- TaMo2C2 (R-3m): optB88-vdW (remark: doubtful: it includes the strain energy of another functional's geometry) formation energy -0.4 eV/atom
- Ru<sub>4</sub>Cu<sub>3</sub>Al<sub>3</sub> (No. 8): optB88-vdW (remark: doubtful: it includes the strain energy of another functional's geometry) formation energy -0.1 eV/atom
- FeNiCo<sub>16</sub> (No. 12): MACE-MPA-0 (machine-learned potential) formation energy 0.0 eV/atom
- SrAuCdGe<sub>2</sub> (No. 119): LAK (remark: doubtful: it includes the strain energy of another functional's geometry) formation energy -0.4 eV/atom
- Zr<sub>4</sub>HfMoN<sub>6</sub> (No. 12): PET-OMat-S (machine-learned potential) formation energy -1.3 eV/atom
- Pb<sub>2</sub>GeO<sub>4</sub> (No. 139): PBEsol formation energy -1.4 eV/atom
- Hf<sub>2</sub>MoIn (No. 123): MACE-MPA-0 (machine-learned potential) formation energy -0.2 eV/atom
- CdHg<sub>3</sub>Se<sub>3</sub>Te (No. 38): PBEsol formation energy -0.3 eV/atom
- VO<sub>2</sub> (No. 14): r2SCAN formation energy -2.6 eV/atom; vs lab value: formation enthalpy = -718 kJ/mol (monoclinic, 298 K)
- CaSnZn<sub>2</sub>O<sub>4</sub> (No. 44): HSE06+D3(BJ) (remark: doubtful: it includes the strain energy of another functional's geometry) formation energy -1.6 eV/atom
- Ti4Ru (I4/m): r2SCAN formation energy -0.3 eV/atom
- SrRh6Sn3As (P-6m2): PBEsol formation energy -0.6 eV/atom
- Ti<sub>2</sub>S<sub>3</sub>Se (No. 12): rev-vdW-DF2 formation energy -1.4 eV/atom
- C10CdMn2O10 (P-1): rVV10 formation energy -0.9 eV/atom
- MnGeO<sub>3</sub> (No. 155): r2SCAN+rVV10 (remark: not the ground state) formation energy -1.9 eV/atom
- Ge<sub>2</sub>ZrSnO<sub>6</sub> (No. 6): r2SCAN formation energy -2.0 eV/atom
- Pb<sub>3</sub>Ge<sub>2</sub>Sn (No. 119): LDA (remark: doubtful: it includes the strain energy of another functional's geometry) formation energy 0.2 eV/atom
- BaCaMn4As4 (Pm): PET-OMat-S (machine-learned potential) (remark: not the ground state) formation energy -0.5 eV/atom
- AgAuCu<sub>3</sub>In (No. 156): PBEsol formation energy 0.0 eV/atom
- CsRbLa<sub>2</sub>O<sub>4</sub> (No. 187): SevenNet-l3i5 (machine-learned potential) formation energy -2.6 eV/atom
- Zr5In (Cmmm): PBEsol formation energy -0.2 eV/atom
- C<sub>12</sub>H<sub>16</sub>CdN<sub>2</sub>Se<sub>8</sub> (No. 12): PBEsol+D3 (remark: doubtful: it includes the strain energy of another functional's geometry) formation energy 0.1 eV/atom
- C<sub>6</sub>Cl<sub>2</sub>As<sub>2</sub>S<sub>4</sub> (No. 14): r2SCAN+D3(BJ) formation energy 0.1 eV/atom
- Zr<sub>2</sub>PdAg<sub>3</sub>Al<sub>2</sub> (No. 156): LDA (remark: doubtful: it includes the strain energy of another functional's geometry) formation energy -0.4 eV/atom
- SnSbTe<sub>3</sub> (No. 148): SevenNet-l3i5 (machine-learned potential) (remark: doubtful: it includes the strain energy of another functional's geometry) formation energy -0.1 eV/atom
- Nb<sub>4</sub>TiC<sub>3</sub> (No. 194): PBEsol formation energy -0.5 eV/atom
- Ti<sub>2</sub>Rh<sub>2</sub>Co<sub>2</sub>ZnAl (No. 115): PBEsol formation energy -0.7 eV/atom
- Li<sub>2</sub>CdSiS<sub>3</sub>Te (No. 8): PET-MAD-S 1.6 (machine-learned potential) formation energy -1.0 eV/atom
- Ca<sub>2</sub>Ni<sub>3</sub> (No. 164): AM05 formation energy -0.1 eV/atom
- RuPtPdSi3 (P4mm): LDA formation energy -0.4 eV/atom
- K<sub>3</sub>Mg<sub>2</sub>F<sub>7</sub> (No. 139): r2SCAN formation energy -3.5 eV/atom
- Ta<sub>2</sub>Ir<sub>5</sub>RuGe<sub>4</sub> (No. 139): TM (remark: doubtful: it includes the strain energy of another functional's geometry) formation energy -0.4 eV/atom